First-principles data

compound  space group  theory  lowest direct quasiparticle bandgap at the evGW₀ level [eV]
BaAg2SnS4  I222  evGW0 from r2SCAN  2.37
ordered Cd0.5Zn0.5Te0.75Se0.25  C2  evGW0 from r2SCAN  2.10